Q: What does r2SCAN give for an O atom (bonded to 1 Ga and 2 Zn; 3.21 Å from the defect) at an O vacancy holding one H (charge +1; as H on metal; the missing O was bonded to 2 Ga and 1 Zn; nearest metals Ga at 1.8 Å, Ga at 2.2 Å, Zn at 2.4 Å, Ga at 2.9 Å and Ga at 3.1 Å) in amorphous Ga-Zn-O with Ga:Zn = 5:1 (remark: not checked against measurements; a learned potential made the glass; without the cell's charged background, about 0.2 eV higher per unit of positive charge; with the core hole its sign may differ)?
A: The initial-state O 1s binding energy relative to the average for oxygen in the defect-free film is -0.43 eV and the O 1s binding energy shift in the initial-state approximation, relative to the same atom without the defect is 0.18 eV.

Q: What does r2SCAN give for an O atom (bonded to 3 Ga; 2.42 Å from the defect) (the higher in shift of 2 such) at an O vacancy with two H 4.2 and 7.2 Å away (charge +2; as one H on metal and a hydroxyl; the missing O was bonded to 3 Ga; the metals nearest to the vacant site are Ga at 1.9 Å, Ga at 2.2 Å, Ga at 2.3 Å, Ga at 3.0 Å and Ga at 3.0 Å) in amorphous In-Ga oxide (In:Ga = 1:5) (remark: not checked against measurements; a learned potential made the glass; without the cell's charged background, about 0.2 eV higher per unit of positive charge; with the core hole its sign may differ)?
A: The initial-state O 1s binding energy relative to the average for oxygen in the defect-free film is 0.52 eV and the O 1s binding energy shift in the initial-state approximation, relative to the same atom without the defect is -0.24 eV.